Computed values

Calculations on the metal atom (of those within 4 Å) whose 1s level changes most at interstitial H (charge +1) in amorphous InGaZnO_x (In/Ga/Zn molar ratio 10/1/1) with HSE06 on r2SCAN geometries (remark: such values missed their lab check, which had only other elements; a learned potential made the glass; some sites aren't minima in HSE06; some sites include a lasting rearrangement of the glass) yield an average absolute ¹¹⁵In quadrupole coupling constant C_Q over 10 sites occupied by In of 205 MHz, a ¹¹⁵In quadrupole coupling e²qQ/h (C_Q), smallest magnitude among 10 sites occupied by In of 79 MHz, an upper end of the range of ¹¹⁵In C_Q magnitudes at 10 indium sites of 301 MHz, a ¹¹⁵In NQCC (C_Q) magnitude scatter (1σ, N = 10 In sites) of 82 MHz, a site-averaged magnitude of C_Q for ¹¹⁵In coordinated to 5 O (3 sites) of 258 MHz and a site-averaged magnitude of C_Q for ¹¹⁵In coordinated to 6 O (6 sites) of 173 MHz.